Computed values

ordered Ta₀.₅Nb₀.₅B [Amm2]
functional: SevenNet-l3i5 (machine-learned potential)
V/N: 11.5 Å³/atom

SnZnSe2 [R3m]
functional: PET-MAD-S 1.6+D3(BJ) (machine-learned potential)
V/N: 27.3 Å³/atom

Hf₃GeO₈ [C2/m]
functional: LDA
V/N: 11.4 Å³/atom

CoNiSi₂ [Pmc2₁]
functional: PBEsol
V/N: 11.6 Å³/atom